Simulation summary

ordered PbHf₀.₇₅Ti₀.₂₅O₃ (space group Pm) by r²SCAN -> shear modulus 62 GPa, tensile modulus 161 GPa
CeHf2N4 (space group Pnma) by r²SCAN -> shear modulus 108 GPa, tensile modulus 275 GPa
Zr₃Tc₂Al (space group P4/mmm) by r²SCAN -> shear modulus 71 GPa, tensile modulus 184 GPa
V₃CAs (space group Cmcm) by r2SCAN+rVV10 -> shear modulus 89 GPa, tensile modulus 234 GPa